formula & system & theory & remark & ¹⁷O QCC (C_Q) [MHz] \\
\hline
amorphous InGaZnO4 (cooled at 3 K/ps) & O atom (bonded to 1 In, 1 Ga and 2 Zn; to 1 In, 1 Ga and 1 Zn without the defect; 3.87 Å from the defect) at an O vacancy (charge +2; the missing O was bonded to 2 Ga and 2 Zn; nearest metals Ga at 2.1 Å, Zn at 2.2 Å, Zn at 2.3 Å, Ga at 2.3 Å and In at 3.4 Å) & HSE06 on r²SCAN geometries & such values missed their lab check; a learned potential made the glass; the sign means little, as η is near 1 & -3.12 \\